DFT results

Task: estimate the SevenNet-0 (machine-learned potential) result for MnNiTe2 (P-3m1).
Answer: formation energy from the elements -0.16 eV per atom

Task: estimate the SevenNet-l3i5 (machine-learned potential) result for ordered Ge$_{0.5}$Si$_{0.5}$O$_2$ (I4$_1$md).
Answer: formation energy from the elements -2.09 eV per atom

Task: estimate the rev-vdW-DF2 result for MnZnPBr (R3m).
Answer: formation energy from the elements -0.28 eV per atom

Q: What does GGA-PBE give for Ta$_5$P$_6$ (P6$_3$/mcm) (remark: doubtful: it includes the strain energy of another functional's geometry)?
A: The formation energy from the elements is -0.58 eV per atom.

Task: estimate the GGA-PBE result for Tm$_4$NiGa$_6$Sn$_6$ (Im$\bar{3}$m).
Answer: formation energy from the elements -0.37 eV per atom

Task: estimate the GGA-PBE result for cubic perovskite yttrium monoaluminate (Pm$\bar{3}$m).
Answer: formation energy from the elements -3.17 eV per atom
In experiments on YAlO3 (perovskite, Pnma), the formation enthalpy is -1813.4 kJ/mol, or -3.7589 eV/atom (298 K).

Q: What does PET-OMat-S (machine-learned potential) give for Sn5S2Se2Te (R-3m)?
A: The formation energy from the elements is -0.39 eV per atom.

Q: What does GGA-PBE give for Ru$_2$Cu$_5$Al$_5$ (R3)?
A: The formation energy from the elements is -0.20 eV per atom.

Task: estimate the GGA-PBE result for TaNiGe$_2$ (I4/mmm) (remark: doubtful: it includes the strain energy of another functional's geometry).
Answer: formation energy from the elements 0.07 eV per atom

Q: What does DFT-LDA give for ordered WSe$_{1.25}$Te$_{0.75}$ (P3m1) (remark: doubtful: it includes the strain energy of another functional's geometry)?
A: The formation energy from the elements is -0.38 eV per atom.

Task: estimate the LAK result for V2SeS (Imm2) (remark: doubtful: it includes the strain energy of another functional's geometry).
Answer: formation energy from the elements -0.61 eV per atom

Task: estimate the GGA-PBEsol result for Zr2NbCN2 (Cm) (Cm order with 67% unlike pairs).
Answer: formation energy from the elements -1.04 eV per atom